DFT results

LDA run on C15 CsBi2 finished: bulk modulus K = 34 GPa
RPBE run on hexagonal La2O2S, +0.75% (0001) biaxial strain (remark: without LO-TO splitting) finished: highest-frequency Γ mode without LO–TO splitting = 390 cm⁻¹
PBE run on TlBr [Fm-3m], in the TlI lattice finished: Hill shear modulus = 4.34 GPa, E_Hill = 10.83 GPa, elastic stiffness c11 = 12.38 GPa, elastic stiffness c12 = 4.54 GPa, elastic stiffness c44 = 4.65 GPa; vs lab value: unstrained TlBr (Pm-3m): shear modulus 8.7 GPa, Young's modulus 23 GPa
PBEsol run on quartz (SiO2) [P3_221], (0001) plane strained biaxially by +2.4%, remaining dimensions unchanged finished: lowest optical-branch frequency at the BZ center (negative for an imaginary mode) = 101.6 cm⁻¹, average high-frequency dielectric constant = 2.416, n∞ (orientational average) = 1.554, birefringence n∥ − n⊥ relative to the optic axis = 0.002; vs lab value: unstrained SiO2 (quartz, P3121): refractive index 1.553 (at 589.3 nm, 293 K), size of the birefringence 0.009 (amethyst quartz); unstrained SiO2 (α-quartz, P3121): electronic permittivity 2.4
PBE+D3(BJ) run on 2H-WSe2 [P6_3/mmc], +1.2% (0001) biaxial strain finished: εzz (z normal to the (0001) plane) = -0.457 %
MACE-MPA-0 (machine-learned potential) run on SrCaTi2O6 [I-42m], -1.6% biaxial strain in the (001) plane finished: average volume per atom = 12 Å3/atom
r2SCAN run on Mg2Zn3O5 [Imm2], -0.5% biaxial strain in the (001) plane finished: average volume per atom = 12 Å3/atom
PBE+D3(BJ) run on NbWMo2Se8 [Imm2], -0.75% biaxial strain in the (010) plane finished: unit-cell parameter a = 3.293 Å, b-axis lattice constant = 25.31 Å, c-axis lattice parameter = 5.702 Å, mass density = 7.691 g/cm^3, average nearest-neighbor distance = 2.534 Å, shortest bond length from Se to its first coordination sphere = 2.528 Å
rVV10 run on W3ReTe8 [P-6m2], at 4.5 GPa finished: average volume per atom = 24 Å3/atom
r2SCAN run on cubic perovskite CaHfO3 [Pm-3m] finished: calculated bandgap = 4.3 eV
rigid-ion Morse (force field) run on SnSi2O6 [C2], -0.8% (001) biaxial strain (remark: doubtful: it relaxed to a cell whose proportions differ from the given one's by over 8%) finished: average volume per atom = 15 Å3/atom
WC run on Ti2Si3C5 [P3m1] (remark: doubtful) finished: effective mass of electrons = 0.92 mₑ